First-principles data

r2SCAN+rVV10 run on the (100) surface of cubic (Fm-3m) ZrO2, bare, lowest termination found (remark: not checked against measurements; keeps its phase only while its symmetry is held) finished: surface energy = 2.69 J/m²
r2SCAN+rVV10 run on the (101) surface of rutile (P42/mnm) TiO2, with water at a chemical potential of -1.5 eV from a free molecule's energy at 0 K, lowest termination found (remark: this method missed its lab check) finished: surface energy = 1.44 J/m²
r2SCAN+rVV10 run on (001) surface of antipolar orthorhombic (Pbca) HfO2, long axis a, with water at a chemical potential of -1.0 eV from a free molecule's energy at 0 K, lowest termination found (remark: this method missed its lab check) finished: surface energy = 1.36 J/m²